Calculated properties

Calculations on an In atom (neighbours O at 2.15, 2.20, 2.23, 2.24 and 2.27 Å; H at 1.93 Å; nearest metal In at 3.15 Å; 1.93 Å from the defect) at interstitial H (charge -1; as H on metal; nearest metals In at 1.9 Å, In at 2.0 Å, In at 3.6 Å, In at 3.7 Å and In at 3.7 Å) in amorphous InGaZnO4 with a low mass density of 5.53 g cm⁻³ with DFT-r2SCAN (remark: such values missed their lab check, which had only other elements; a learned potential made the glass; usually not the lowest form at this charge) yield a ¹¹⁵In nuclear quadrupole coupling constant (C_Q) of -126 MHz and an asymmetry parameter of the nuclear quadrupole interaction of 0.60.

Calculations on the Ni(CH3N(CH2)CH2CH2N(CH3)CH3) adspecies on (110)-oriented NiAl ending in a mixed Al/Ni layer with r2SCAN+rVV10//rev-vdW-DF2 (remark: the same calculation in rev-vdW-DF2 missed its lab check) yield a formation energy relative to Ni(s), CH4(g), NH3(g) and H2(g) of 6.20 eV.

With ωB97M-V//r2SCAN+rVV10, we obtain for MgCp2 adsorbed on bare rutile TiO2(110) (coverage 0.87 per nm², intact) (remark: not checked against measurements; partly dissociated, with a bond stretched by over 18%; depends on the slab's thickness) a binding energy to the surface (negative if bound) of -1.68 eV.

Calculations on the gas-phase dissociation CH2SiMe3 → CH3Si(CH2)CH3 + CH3 (parent molecule: trimethylsilylmethyl radical) with ωB97M-V//ωB97X-D3(BJ) (remark: not checked against measurements) yield a bond cleavage energy at 0 K of 2.31 eV.

With DFT (LDA), we obtain for layered hexagonal (held flat) AlN with Zn on 16.7% of the cation sites and V on 8.33% of the cation sites (stress-free, one quasi-random Al36Zn8V4N48 cell) (remark: not checked against measurements) a unit-cell parameter a of 3.293 Å and a c-axis length of 4.186 Å.

With ωB97M-V without VV10//ωB97X-D3(BJ), we obtain for gaseous SnMe(OH)2 (name: dihydroxo(methyl)tin) a μ_tot of 1.76 D.

Calculations on the reaction triazole → C2H2N3* + H* (by N-H scission, with the H going to the surface's N; triazole = 1,2,4-triazole) on bare TiN(100) slab (1.16 nm² cell, gas at 10 Pa) with transition-state theory on r2SCAN+rVV10 (remark: this method missed its lab check on sticking probabilities; the product can fall back, so it assumes a further step that takes 1 s) yield a lg(r_net / s⁻¹) per site, competing pathways excluded, T = 150 °C of 2.6, a lg(r_net / s⁻¹) per site, competing pathways excluded, T = 250 °C of -0.1, a lg(r_net / s⁻¹) per site, competing pathways excluded, T = 350 °C of -2.2 and a lg(r_net / s⁻¹) per site, competing pathways excluded, T = 450 °C of -3.7.

With DD-PBE0 on HSE06 geometries, we obtain for a vacancy of Hf in monoclinic HfO2 (P21/c) (charge +1, spin 1/2, about C1 symmetry, nucleus: Hf with 7 O at 2.04 to 2.22 Å, 2.22 Å from the atom with the most spin) (remark: a lower, rearranged state exists; the state is in doubt; the isotropic part lacks core polarization) a ¹⁷⁷Hf Fermi contact hyperfine interaction of -11.0 MHz and an axial part (A∥ − A_iso)/2 of the ¹⁷⁷Hf hyperfine tensor of -0.69 MHz.

With HSE06//r2SCAN+rVV10, we obtain for fluorinated cubic bixbyite In2O3(111) (initial bridging F density 3.4 nm⁻²) at an adsorbed HF coverage of 1.1 nm⁻² (1.78 nm² cell) (remark: a rebuilt layer, which a real surface needn't reach) a change in the vacuum level from the unmodified surface, with potentials aligned deep in the slab of -0.02 eV.

With r2SCAN-D4//ωB97X-D3(BJ), we obtain for the gas-phase abstraction reaction of BCl3 with CH3 to give BCl2 and CH3Cl (remark: the same calculation in ωB97M-V missed its lab check on activation energies; the saddle lies below the separated products) a ΔH‡(298 K) relative to separated reactants on the doublet surface of 125.6 kJ mol⁻¹.

With ωB97X-D3(BJ), we obtain for the RhCl(CO)···NH3 precursor complex on the gas-phase oxidative-addition pathway to RhH(NH2)Cl(CO) (triplet) a ΔS(298 K, 1 bar) relative to separated reactants of -116.0 J/(mol K), a sum of Hirshfeld atomic charges Σq over the fragment from reactant 1 of -0.18 e and a net unpaired spin population on the atoms from the first reactant of 1.90.

With rev-vdW-DF2, we obtain for the reaction MoBr4(g) + 2 chd(g) → Mo(s) + 2 C6H6(g) + 4 HBr(g) (chd: 1,3-cyclohexadiene) (remark: this method missed its lab check, putting depositions too far uphill) a ΔEel for the reaction of 0.44 eV, a ΔrG at 200 °C, pi = 1 bar for every gas of -1.68 eV, a ΔrG at 300 °C, pi = 1 bar for every gas of -2.03 eV and a ΔrG at 400 °C, pi = 1 bar for every gas of -2.38 eV.

Calculations on the gas-phase ion-pair formation e⁻ + HfH → Hf⁺ + H⁻ + e⁻ with PBE0-D3(BJ)//ωB97X-D3(BJ) (remark: not checked against measurements; includes a large, rough spin-orbit shift; an atom's spin-orbit lowering may be too small) yield a thermodynamic energy threshold E_thr at 0 K of 8.65 eV.

Calculations on 4L-MoSe2 with an AbA–BcB–CaC–AbA stacking sequence (sites lettered from the bottom, anions in capitals, doped by two symmetric gates, carriers at 300 K, atoms held fixed) with rev-vdW-DF2 with spin-orbit coupling (remark: not checked against measurements) yield a fraction of carriers in layer 3 from the bottom at a hole density of 1×10¹³ cm⁻² of 0.47, a fraction of carriers in layer 4 from the bottom at a hole density of 1×10¹³ cm⁻² of 0.23, a fraction of carriers in layer 1 from the bottom at a hole density of 0.3×10¹³ cm⁻² of 0.03, a fraction of carriers in layer 2 from the bottom at a hole density of 0.3×10¹³ cm⁻² of 0.24, a fraction of carriers in layer 3 from the bottom at a hole density of 0.3×10¹³ cm⁻² of 0.51 and a fraction of carriers in layer 4 from the bottom at a hole density of 0.3×10¹³ cm⁻² of 0.22.

Calculations on tetrakis(dimethylamido)hafnium adsorbed on a full inhibitor layer of acetic acid (bound by AcOH + OH* → C2H3O2* + H2O; 4.1 per nm²) on Mo native oxide, modeled as a-MoO3 with 4.1 OH/nm² (1.46 nm² cell) with r2SCAN+rVV10 (remark: includes a rearrangement of the surface; one patch of a glass that a learned potential made; the reference layer relaxed to a lower form) yield a d(Hf_mol···O_inh), shortest of 2.19 Å, a precursor Hf height relative to the top of the undisturbed layer (highest heavy atom) of 0.8 Å and a Bader net charge of the adsorbate of 0.87 e.

With PBE0-D3(BJ)//ωB97X-D3(BJ), we obtain for gaseous BMeF (name: fluoro(methyl)boron) (remark: not checked against measurements) a vertical ionization energy of 8.50 eV, an EA_v of -0.01 eV, an adiabatic electron affinity of 0.19 eV and a VDE (anion) of 0.48 eV.

Calculations on a Cr_Si center in 4H-silicon carbide (4H polytype, charge +1, spin 1/2, on the hexagonal site of Si, about C1 symmetry, nucleus: Si with 4 C at 1.88 to 1.91 Å, 3.1 Å from the atom with the most spin, mean of 3 alike) with r2SCAN on HSE06 geometries (remark: the isotropic part lacks core polarization) yield an A_iso(²⁹Si) of -19.5 MHz and a b(²⁹Si) (A∥ = a + 2b) of -1.15 MHz.

Calculations on the gas-phase reaction SbF3 + H2O → SbF2(OH) + HF with PBE0-D3(BJ) (remark: not checked against measurements; the saddle lies below the separated products; the barrier from the reactants' complex may be much higher) yield a single-step enthalpy barrier at 298 K from separated reactants of 21.3 kJ mol⁻¹ and a ΔS^‡ of the elementary step at 298 K and 1 bar, vs. separated reactants of -144 J/(mol K).

Calculations on a free-standing 0.79 nm diameter [2-1-10] nanowire of VSi2 (P6222) (18 atoms per repeat, as V6Si12) with RPBE on rescaled r2SCAN geometries (remark: not checked against measurements; partly reconstructed from the ideal cut) yield an energy per atom relative to the bulk crystal at 0 K of 0.768 eV/atom and a surface excess energy based on nominal area at 0 K of 1.91 J/m2.

Calculations on the gas-phase dissociative ionization e⁻ + CoCp(CO)(PH3) → CoCp(PH3)⁺ + CO + 2 e⁻ with PBE0-D3(BJ)//ωB97X-D3(BJ) (remark: not checked against measurements; the double hybrid and the other functionals disagree) yield a thermodynamic energy threshold E_thr at 0 K of 7.58 eV.

With PBEsol + transition-state theory with r2SCAN vibrations, we obtain for calcium–silicon divacancy in calcium monosilicide (Cmcm, orthorhombic) (remark: the same calculation in r2SCAN missed its lab check on diffusion in compounds) a log10(D_defect,c / cm² s⁻¹) at 300 °C of -11.2.

Calculations on a Mg_i center in cubic zinc telluride (with the pure elements as reservoirs) with r2SCAN+rVV10 with HSE06 band edges (remark: a lower state may be missing; not checked against measurements) yield a defect formation energy with EF halfway between the VBM and CBM of 1.16 eV and a q minimizing the formation energy E_f(q) at EF = Eg/2 above the VBM of 2 e.

Calculations on MoCl5(AsH3) → MoCl4(AsH3) + Cl (gas phase) with r2SCAN-D4//ωB97X-D3(BJ) (remark: not checked against measurements) yield a bond cleavage energy at 0 K of 2.00 eV.

Calculations on α-titanium (P6_3/mmc, hexagonal) with DFT-HSE06 (remark: not checked against measurements; the lattice has imaginary phonons at 295 K in one or more functionals) yield a combined area of the spin-up and spin-down Fermi surfaces of 23.0 Å⁻², an average carrier speed at the Fermi level of 4.79 ×10⁵ m/s and an electronic density of states at the Fermi energy, N(EF) of 0.529 states/(eV atom).